{"compound": "zinc-blende SiGe", "space_group": "F-43m", "system": "interstitial Fe, an ordered alloy, charge 0, spin 1, about Td symmetry, nucleus: Ge with 4 Si at 2.39 to 2.42 Å and 1 Fe at 2.80 Å, 2.8 Å from the atom with the most spin, mean of 6 alike", "method": "DD-PBE0 on HSE06 geometries", "remark": "the isotropic part lacks core polarization", "isotropic ⁷³Ge hyperfine constant [MHz]": -5.17, "anisotropic ⁷³Ge hyperfine coupling constant b (A∥ = a + 2b) [MHz]": 0.33}
{"compound": "α-Ge", "system": "point defect v(Ge), at the measured lattice, charge -3, spin 1/2, about C1 symmetry, nucleus: Ge with 4 Ge at 2.45 to 2.48 Å, 7.53 Å from the atom with the most spin", "method": "r2SCAN on HSE06 geometries", "remark": "probably depends on the cell's size; sensitive to the k-mesh; the isotropic part lacks core polarization", "isotropic ⁷³Ge hyperfine constant [MHz]": -8.74, "anisotropic ⁷³Ge hyperfine coupling constant b (A∥ = a + 2b) [MHz]": -1.88}